Simulation summary

With PBEsol, we obtain for a Sr dopant on a K site (Sr_K) in GaLiK2F6 (Fm-3m, no. 225) (on 1 of 6 sublattice sites) (remark: doubtful) a cell spin magnetic moment of 0.374 μ_B and a maximum spin magnetic moment on a single atom of 0.113 μ_B.